DFT results

PBEsol gives TaNbO5 (Amm2) a density of 6.131 g/cm³.
SevenNet-l3i5 (machine-learned potential) gives Hf2S (P63/mmc) (-2.4% biaxial strain in the (0001) plane) a volume of 19.0 Å³ per atom.
PBEsol predicts that Hf5CuSn3 (P63/mcm) (+2.4% uniaxial strain along [0001]) has a volume of 20.2 Å³ per atom.
r2SCAN gives Hf$_4$TiN$_5$ (I4/mmm) (+1% biaxial strain in the (001) plane, other dimensions held) a computed band gap of 0.00 eV.
PBEsol predicts that GaAlAs$_2$ (P3m1) (+1.5% biaxial strain in the (0001) plane, other dimensions held) has a hole mass (harmonic mean over directions) of 0.148 m_e, an energy relative to the unstrained cell of 5.442 meV/atom and a mean in-plane stress, positive in tension of 2.487 GPa.
PBE gives MgHf$_2$O$_5$ (Cmcm) a computed band gap of 4.85 eV.
LDA gives Pt$_2$PdNiSi$_4$ (Pm) (at 16 GPa) a density of states within about 0.2 eV of the Fermi level of 0.252 states/eV per atom.
MACE-MPA-0 (machine-learned potential) gives CaMg$_4$Nd (F$\bar{4}$3m) (remark: not the ground state; without LO-TO splitting) a top optical phonon of 272 cm⁻¹.